| Crystal | Case | Method | Remark | Result |
|---|---|---|---|---|
| Ru(0001) (clean surface) | reaction C6H18NSi2* + H2 → SiMe3(NHSiMe3) + H* at a full inhibitor layer of hexamethyldisilazane (bound by SiMe3(NHSiMe3) → Si2C6H18N* + ½ H2; 1.9 per nm²), simulation cell cross-section 1.57 nm² | optB88-vdW//r²SCAN+rVV10 | r2SCAN+rVV10 missed its lab check on layers' densities and losses; a barrierless path may exist; a higher saddle may lie on the way | transition-state energy referenced to the reactants at infinite separation 0.29 eV; largest barrier from any local minimum along the path 1.17 eV |
| amorphous HfO2 with 6.7 OH/nm² | reaction O-H* + Hf(OiPr)4 → O-Hf(OiPr)3* + iPrOH (Hf(OiPr)4 = tetraisopropoxohafnium) at a full inhibitor layer of (dimethylamino)trimethylsilane (bound by SiMe3(NMe2) + H* → SiC3H9* + C2H7N; 2.5 per nm²), simulation cell cross-section 1.19 nm² | ωB97M-V//r²SCAN+rVV10 | not checked against measurements; a surface atom is drawn up, over an unknown barrier; one patch of a glass that a learned potential made; the top may be a constrained point on the way into the layer | transition-state energy referenced to the reactants at infinite separation 0.15 eV; inhibitor-induced shift in transition-state energy (inhibited minus uninhibited surface, each at its best site) 2.89 eV |
| W(110) (clean surface) | reaction Hf(OiPr)4 → Hf(OiPr)3* + OiPr* (Hf(OiPr)4 = tetraisopropoxohafnium) at a full inhibitor layer of butanethiol (bound by BuSH → C4H9S* + ½ H2; 6.1 per nm²), simulation cell cross-section 1.48 nm² | r²SCAN+rVV10 | not checked against measurements; a structure isn't fully relaxed; from a constrained structure, not a true saddle | transition-state energy referenced to the reactants at infinite separation 8.38 eV; barrier height measured from the adsorbed state 9.10 eV; inhibitor-induced shift in transition-state energy (inhibited minus uninhibited surface, each at its best site) 11.86 eV |